Computed values

Cu (Fm-3m), Ti migration by the vacancy mechanism, on Cu's site, paired with a vacancy of Cu
functional: r2SCAN
Bader charge of Ti in the lowest-energy configuration: 1.41 e
magnetic moment of the titanium atom in the minimum-energy configuration: 0.0 μ_B
relaxation volume in the lowest-energy state: 1.3 Å³
closest Ti-Cu contact in the lowest-energy structure: 2.56 angstrom

amorphous Ta2O5 surface with an OH density of 4.7 nm⁻², reaction [C2H3O2]* + HfCl4 → Cl* + [C2H3O2]HfCl3* at a full inhibitor layer of acetic acid (bound by AcOH + OH* → C2H3O2* + H2O; 3.9 per nm²), less one molecule per cell,, supercell area of 1.27 nm²
functional: ωB97M-V//r2SCAN+rVV10
remark: not checked against measurements; in the adsorbed product the ligand only bridges to the surface; one patch of a glass that a learned potential made; the slab has a lower form
final-state energy with products adsorbed, relative to reactants at infinite separation: -2.17 eV

polar orthorhombic Hf0.5Zr0.5O2 (space group Pca2_1) with 12.5% of the cations replaced by La and 12.5% by Ta, stress-free, one SQS (Hf12Zr12La4Ta4O64), homogeneous switching, polar layers become spacers and spacers become polar
functional: r2SCAN+rVV10
remark: the polar phase is strongly distorted; the band's highest image may be no saddle
volume per cation site (TS): 35.47 Å³
theoretical band gap (at the transition state): 4.23 eV

isolated neutral Ti–Re atom pair, lowest state found, φ defined by V(r) = (Z_1Z_2e²/4πε_0r)φ(r)
functional: scalar-relativistic r2SCAN
remark: not checked against measurements
screening function Φ(R = 0.3 Å): 0.117
screening function Φ(R = 0.35 Å): 0.0910
screening function Φ(R = 0.4 Å): 0.0710
screening function Φ(R = 0.45 Å): 0.0558
screening function Φ(R = 0.5 Å): 0.0444
screening function Φ(R = 0.6 Å): 0.0291